Computed values

orthorhombic In2Al2P3As (No. 42), neutral Al_In, supercell of 32 atoms
functional: r2SCAN
mean outward NN displacement Δr around the defect: -0.138 Å
maximum host-atom displacement: 0.146 Å

tetragonal RuCo2Cu (No. 119)
functional: PBEsol
remark: doubtful
elastic modulus C12: 187.7 GPa
elastic modulus C13: 182.0 GPa
elastic modulus C33: 347.0 GPa
elastic modulus C44: 160.1 GPa
highest spin moment of any atom: 0.802 μB
Poisson's ratio (Hill): 0.290

trigonal HfTaGaC (No. 164)
functional: r2SCAN
density of states within about 0.2 eV of the Fermi energy: 0.279 states/eV per atom

orthorhombic PdGeS (No. 29), neutral Va_Ge, 24-site supercell, all Δμ = 0 relative to the elemental phases
functional: TM
remark: doubtful: it includes the strain energy of another functional's geometry
energy of formation: 3.29 eV

Mg2LaZn3 (P6/mmm), Ni substituting for Zn, 1 in 18
functional: r2SCAN+rVV10
density of states within about 0.4 eV of the Fermi energy: 0.446 states/eV per atom

hexagonal ScNi7 (No. 187), Fe_Ni (site 3 of 3), sublattice concentration 1/21
functional: r2SCAN
density of states within about 0.4 eV of the Fermi energy: 0.984 states/eV per atom
near-EF spin polarization: -64.77 %
total spin moment per cell: 12.49 μB
highest spin moment of any atom: 3.108 μB

tetragonal Nb2VO6 (No. 136), Ta_V, sublattice concentration 1/4
functional: HSE06
remark: not the ground state
density of states within about 0.4 eV of the Fermi energy: 0.027 states/eV per atom
near-EF spin polarization: 15.61 %
total spin moment per cell: 8 μB
highest spin moment of any atom: 1.996 μB

rhombohedral Sc8Si4TeSe3 (No. 166)
functional: HSE06
calculated VBM–CBM gap: 0.00 eV